{"compound": "TiSn2O6", "space_group": "P312, trigonal", "method": "RPA@r²SCAN", "remark": "doubtful: a label or description may not fit the structure that was computed", "energy relative to the P-31m ordering with 67% unlike pairs [meV/atom]": -48.62}
{"compound": "Li2WF6", "space_group": "P312, trigonal", "method": "GGA-PBEsol", "energy relative to the P-31m ordering with 67% unlike pairs [meV/atom]": 35.57}
{"compound": "Li2TeF6", "space_group": "P312, trigonal", "method": "r²SCAN", "energy relative to the P-31m ordering with 67% unlike pairs [meV/atom]": 64.96}
{"compound": "Mn2GeBr6", "space_group": "P-31m, trigonal", "system": "P-31m configuration, 33% heteroatomic pairs", "method": "HSE", "remark": "doubtful: it includes the strain energy of another functional's geometry", "energy relative to the P-31m ordering with 67% unlike pairs [meV/atom]": 3.308}
{"compound": "HfZr2Se6", "space_group": "P-31m, trigonal", "system": "P-31m configuration, 33% heteroatomic pairs", "method": "r²SCAN+D3(BJ)", "energy relative to the P-31m ordering with 67% unlike pairs [meV/atom]": 0.036}
{"compound": "Pt2PdSe6", "space_group": "P-31c, trigonal", "method": "DFT-LDA", "remark": "doubtful: it includes the strain energy of another functional's geometry", "energy relative to the P-31m ordering with 67% unlike pairs [meV/atom]": 4.141}